Calculated properties

Crystal; Space group; Case; Method; Remark; Result
the gas-phase dissociative ionization e⁻ + Ir(acac)(C4H6) → Ir(acac)⁺ + 1,3-C4H6 + 2 e⁻; -; acac: acetylacetonato, ligand: butadiene; ωB97M-V//ωB97X-D3(BJ); "not checked against measurements; includes a large, rough spin-orbit shift"; thermochemical threshold Eth(0 K) 10.84 eV
SiMe3(NMe2) adsorbed on bare TiN(100); -; molecular adsorption, coverage 0.86 nm⁻²; vdW-DF2; the same calculation in r2SCAN+rVV10 missed its lab check; adsorption energy (negative if bound) -0.77 eV
Mo/Si-terminated tetragonal MoSi₂(110) with one Mo atom at 0.1 Å depth replaced by N; -; off-site relaxation of N; rev-vdW-DF2; metastable, as the impurity lies over 1 eV lower away from the site; "h_N above the clean-surface top atomic plane 0.08 angstrom; off-site relaxation distance of nitrogen 1.36 angstrom; distance from the nitrogen atom to its nearest silicon neighbor 1.77 angstrom; Bader effective charge of N -2.12 e; maximal displacement magnitude among host atoms 0.50 angstrom"
alpha-quartz silica; P3₂21, #154; Fe substituting for Si (FeSi), charge +1, spin 3/2, about C2 symmetry, nucleus: O with 1 Fe at 1.69 Å and 1 Si at 1.69 Å, 1.69 Å from the atom with the most spin, mean of 2 alike; PBEsol on HSE06 geometries; -; "isotropic part of the ¹⁷O hyperfine tensor -8.81 MHz; b(¹⁷O) in A∥ = a + 2b 6.33 MHz; oxygen-17 quadrupole coupling constant (QCC) -6.46 MHz; Voronoi atomic spin population ρ 0.155 electrons"
the reaction Mo(NH)Cl3* + H* → Mo(NH)Cl2* + HCl* on Mo/N-terminated β-Mo2N(001); -; -; RPBE//rev-vdW-DF2; "the program warned about an electronic state; the saddle is mainly another motion than the bond's breaking"; ΔE‡ from the separately adsorbed reactants 2.47 eV
monoclinic hafnium oxide; -; C substituting for O (CO), charge +3, spin 1/2, on the O site with 3 Hf at a mean 2.08 Å, about C1 symmetry, nucleus: O with 4 Hf at 2.07 to 2.30 Å, 4.16 Å from the atom with the most spin; HSE06 hybrid DFT; -; "isotropic part of the ¹⁷O hyperfine tensor -6.13 MHz; b(¹⁷O) in A∥ = a + 2b -2.07 MHz; oxygen-17 quadrupole coupling constant (QCC) 0.80 MHz; electric field gradient asymmetry parameter 0.57; Voronoi atomic spin population ρ 0.013 electrons; s-projected spin magnetization within the atom's PAW sphere 0.001 electrons"
nickel-doped HfO₂ in the polar Pca2_1 phase, Ni on 6.25% of cation sites with compensating V_O on 3.12% of O sites; -; σ = 0, Hf₃₀Ni₂O₆₂ SQS (one configuration), homogeneous P reversal through P4_2/nmc; r2SCAN meta-GGA; "the same calculation in r2SCAN+rVV10 missed its lab check; the tetragonal structure is distorted; real films switch at far lower fields"; "intrinsic switching field from the maximum slope of the energy path, forward 25.7 MV/cm; intrinsic Ec from the steepest slope of the path (backward) 14.7 MV/cm"
amorphous Ga-Zn oxide (Ga:Zn = 1:1); -; "Zn atom (neighbours O at 1.88, 1.94 and 1.94 Å; nearest metal Ga at 2.80 Å; 2.35 Å from the defect) at an O vacancy holding one H (charge 0; as H on metal; the missing O was bonded to 1 Ga and 3 Zn; nearest metals Zn at 1.7 Å, Zn at 2.0 Å, Ga at 2.2 Å, Zn at 2.3 Å and Ga at 3.3 Å)"; HSE06 on r2SCAN geometries; "a learned potential made the glass; this form is never the stable one in HSE06"; "s-projected atomic spin population (PAW sphere) 0.011 electrons; l = 1 projected spin population in the atom's PAW augmentation sphere 0.021 electrons; d contribution to the atomic spin moment inside the PAW sphere 0.020 electrons"